Calculated properties

- wolfram (Im-3m), under (001)[100] shear, all other stress components relaxed: r²SCAN interatomic distance of the W-W neighbours stretched most by the load at 0% strain in shear 2.743 Å, interatomic distance of the W-W neighbours stretched most by the load at 1.4% strain in shear 2.756 Å, interatomic distance of the W-W neighbours stretched most by the load at 3.5% strain in shear 2.776 Å, interatomic distance of the W-W neighbours stretched most by the load at 7% strain in shear 2.810 Å, interatomic distance of the W-W neighbours stretched most by the load at 10.5% strain in shear 2.847 Å, interatomic distance of the W-W neighbours stretched most by the load at 14% strain in shear 2.885 Å